- pristine am-Al2O3 surface, surface Al atom (bonded to 3 O; 0.5 Å below the surface's top heavy atom): r²SCAN ΔSCF on r²SCAN+rVV10 geometries (remark: one small patch, and a learned potential made the glass) ΔEB(Al 2p3/2) relative to the substrate line -0.04 eV, Al 2p3/2 BE shift from the substrate line (initial-state part only) -0.52 eV, Al 2p3/2 XPS shift due to final-state effects, measured from the substrate's own peak 0.48 eV